Computed values

At the band alignment (HSE06, as a correction to r²SCAN) level, the (010) face of AlGa₂I₅ [P2₁/c, #14] (against: Si) shows an electron barrier height Φe from silicon calculated with the HSE06 hybrid functional of 1.51 eV, a HSE06 hole injection barrier from silicon of 0.82 eV and a lower of the electron and hole barrier heights from silicon calculated with HSE06 of 0.82 eV.